Within PET-OMAD-S (machine-learned potential), ZnIrMg (space group I4mm) is found to have a bulk modulus K of 113 GPa.
Cd6S5Te (space group P3m1) was studied in DFT (PBEsol), where its bulk modulus K equals 56 GPa.